Calculated properties

SrScAu2Ga2 (space group P-3m1)
functional: DFT (r2SCAN)
elastic constant C11: 173 GPa
elastic constant C12: 70.1 GPa
elastic constant C13: 32.1 GPa
elastic constant C33: 101 GPa
elastic constant C44: 27.0 GPa
elastic constant C14: 4.1 GPa